Computed values

crystal & case & theory & remark & shortest bond length Zr-Cl [Å] & longest bond length Zr-Cl [Å] & shortest bond length Zr-O (to the surface) [Å] & longest bond length Zr-O (to the surface) [Å] & height above the adsorbate-free surface's top heavy atom [Å] \\
\hline
clean amorphous Al2O3 surface & Zr atom (in Cl3Zr; bonded to 3 Cl, and to 2 O of the surface) of reacted ZrCl4 (split into Cl3Zr (on Al and O) and Cl (on Al)), surface concentration Γ = 0.90 nm⁻² & r²SCAN+rVV10 & one small patch, and a learned potential made the glass; other products may be lower & 2.33 & 2.54 & 1.99 & 2.14 & 1.4 \\